| Formula | Space group | System | Theory | Remark | Result | experiment |
|---|---|---|---|---|---|---|
| Sn4S7Se | P3m1 | - | PBE+D3(BJ) | - | harmonic mean of the directional hole effective masses 0.527 mₑ | - |
| lead zirconium oxide | P4mm | (001) biaxial strain, ε = -1% | DFT-PBEsol | - | harmonic mean of the directional hole effective masses 0.540 mₑ; E_strained − E_unstrained 2.041 meV/atom; ⟨σ∥⟩ (tension positive) -2.068 GPa | - |
| InN2Sc | R-3m | - | DFT-PBEsol | - | harmonic mean of the directional hole effective masses 0.403 mₑ; GH 110.2 GPa; polycrystalline Young's modulus (Hill) 278.5 GPa; single-crystal elastic constant C11 384.6 GPa; single-crystal elastic constant C12 114.1 GPa | - |
| rock-salt silver(I) bromide | - | - | GFN1-xTB (tight binding) | doubtful | harmonic mean of the directional hole effective masses 0.694 mₑ | hole mass 0.79 m_e (single crystal, polaron mass; one of two values from band anisotropy, cyclotron resonance) |
| 2H-silver gallate | P6_3/mmc | (0001) biaxial strain, ε = -2.4% | PBE+D3 | - | harmonic mean of the directional hole effective masses 1.300 mₑ | - |
| tantalum(V) oxide | Pbam | strained +2.25% in shear between [010] and [100] | DFT-PBE | doubtful | harmonic mean of the directional hole effective masses 5.430 mₑ | - |
| γ-germanium(IV) nitride | - | under an applied pressure of 6 GPa | DFT-PBEsol | doubtful | harmonic mean of the directional hole effective masses 0.748 mₑ | - |
| O6PbSnSrTi | Pmm2 | - | RPBE | - | harmonic mean of the directional hole effective masses 0.646 mₑ | - |